1. AgGeSiP3 in Cc, monoclinic: r2SCAN shear modulus 45 GPa, Young's modulus (Y) 114 GPa
2. Ta2N (tantalum nitride) in P-31m, trigonal: r²SCAN+rVV10 cell volume per atom 13.2 Å3/atom